First-principles data

| Crystal | Case | Method | Remark | Core-level Hf 4f7/2 binding-energy shift (relative to the substrate's own line) [eV] |
|---|---|---|---|---|
| amorphous HfO2 with 6.7 OH per nm² | surface Hf atom (bonded to 6 O, and to N of the adsorbate; 3.2 Å below the adsorbate-free surface's top heavy atom) beside intact adsorbed imidazole, coverage 0.84 per nm² | PBEsol ΔSCF on r²SCAN+rVV10 geometries | its lab check passed, but had no case like this; one small patch, and a learned potential made the glass; less sure for a transition metal in a compound | 0.23 |